DFT results

We ran r2SCAN+U+rVV10 on K3Mn2I2Cl5 (I4/mmm) and found that its mean electron mass is 2.00 electron masses. When LiEuF₃ (Pm3̄m) is calculated with DFT (r2SCAN), the mean electron mass is 0.58 electron masses. When RbInSnCl₄ (I4mm) is calculated with r2SCAN+rVV10, the mean electron mass is 0.36 electron masses. We ran DFT (r2SCAN) on FeBe₄Si (F4̄3m) and found that its mean electron mass is 0.76 electron masses. When BaZnSbH (P3m1) is calculated with DFT (r2SCAN), the mean electron mass is 0.18 electron masses. When EuHfSi2O7 (C2) is calculated with DFT (r2SCAN), the mean electron mass is 0.50 electron masses. We ran DFT (r2SCAN) on ordered Mg₀.₂₅Cd₀.₇₅O (Cmmm) and found that its mean electron mass is 0.20 electron masses. We ran r2SCAN+rVV10 on FrK4Cl5 (Immm) and found that its mean electron mass is 0.44 electron masses.